1. ordered Si$_{0.5}$Sn$_{0.5}$ (R$\bar{3}$m, No. 166), -1% biaxial strain in the (11-20) plane: PET-OMat-S (machine-learned potential) lowest optical phonon at the zone centre (negative if imaginary) 49.19 cm⁻¹
2. TaCu (R$\bar{3}$m, No. 166): EAM (force field) lowest optical phonon at the zone centre (negative if imaginary) 73.13 cm⁻¹
3. LaRu$_3$Si$_2$ (P6/mmm, No. 191), at 12 GPa: GGA-PBE lowest optical phonon at the zone centre (negative if imaginary) -39.59 cm⁻¹
4. AlBN$_2$ (P3m1, No. 156), -1.2% biaxial strain in the (0001) plane: GGA-PBE lowest optical phonon at the zone centre (negative if imaginary) 303.9 cm⁻¹, mean electronic relative permittivity 4.910
5. Cs$_2$AuPCl$_6$ (P4/mmm, No. 123): PET-MAD-S 1.6 (machine-learned potential) lowest optical phonon at the zone centre (negative if imaginary) -203.0 cm⁻¹
6. Ti$_5$NbC$_3$N$_3$ (P3m1, No. 156): MACE-MPA-0 (machine-learned potential) lowest optical phonon at the zone centre (negative if imaginary) 103.2 cm⁻¹
7. ScTi$_4$AlN$_2$ (P$\bar{6}$m2, No. 187): MACE-MPA-0 (machine-learned potential) lowest optical phonon at the zone centre (negative if imaginary) 59.84 cm⁻¹
8. MgCoO2 (R-3m): PET-OMat-S (machine-learned potential) lowest optical phonon at the zone centre (negative if imaginary) 219.3 cm⁻¹
9. Pt$_2$AgCu$_5$ (Cmmm, No. 65): EAM (force field) lowest optical phonon at the zone centre (negative if imaginary) 49.11 cm⁻¹
10. TiMoCoPt (F-43m): GGA-PBE (remark: not the ground state) lowest optical phonon at the zone centre (negative if imaginary) 143.4 cm⁻¹
11. AlH3 (R-3c): WC lowest optical phonon at the zone centre (negative if imaginary) 273.7 cm⁻¹
12. MgNiTi$_2$O$_6$ (R3, No. 146): rigid-ion Morse (force field) lowest optical phonon at the zone centre (negative if imaginary) 180.6 cm⁻¹
13. NiSi (Pmmn, No. 59), at 4 GPa: GGA-PBE lowest optical phonon at the zone centre (negative if imaginary) 179.2 cm⁻¹
14. L12 ZrIr3 (Pm-3m), +1% biaxial strain in the (001) plane: r²SCAN (remark: doubtful: differences from other cells or methods may come from unequal k-meshes, smearings or other settings) lowest optical phonon at the zone centre (negative if imaginary) 134.1 cm⁻¹
15. Ge$_2$SnTiO$_6$ (P4/mmm, No. 123): SevenNet-l3i5 (machine-learned potential) lowest optical phonon at the zone centre (negative if imaginary) -292.3 cm⁻¹
16. Al3PAs2 (I-4m2): GGA-PBE lowest optical phonon at the zone centre (negative if imaginary) 92.64 cm⁻¹, mean electronic relative permittivity 8.996, long-wavelength refractive index (mean over directions) 2.999
17. NaFeN (P63mc), +0.5% biaxial strain in the (10-10) plane: GGA-PBE lowest optical phonon at the zone centre (negative if imaginary) 50.99 cm⁻¹
18. ScPb$_2$TaO$_6$ (Amm2, No. 38), -1% uniaxial strain along [001]: MACE-MPA-0 (machine-learned potential) lowest optical phonon at the zone centre (negative if imaginary) 36.64 cm⁻¹
19. Al4P3As (I-42m), +0.5% biaxial strain in the (001) plane: GGA-PBEsol lowest optical phonon at the zone centre (negative if imaginary) 120.5 cm⁻¹, mean electronic relative permittivity 8.632, long-wavelength refractive index (mean over directions) 2.938
20. NiIrZnSi (F$\bar{4}$3m, No. 216), at 6 GPa: GGA-PBE lowest optical phonon at the zone centre (negative if imaginary) 144.8 cm⁻¹
21. ordered NbAs$_{0.5}$P$_{0.5}$ (Imm2, No. 44): MACE-MPA-0 (machine-learned potential) lowest optical phonon at the zone centre (negative if imaginary) 125.4 cm⁻¹
22. FeVSi$_2$ (P2$_1$, No. 4): MACE-MPA-0 (machine-learned potential) lowest optical phonon at the zone centre (negative if imaginary) 135.6 cm⁻¹
23. cubic BaSnO3 (Pm-3m), +1% uniaxial strain along [111]: rigid-ion Morse (force field) lowest optical phonon at the zone centre (negative if imaginary) 135.4 cm⁻¹
24. scheelite-type KTcO$_4$, at 12 GPa: r²SCAN lowest optical phonon at the zone centre (negative if imaginary) 85.74 cm⁻¹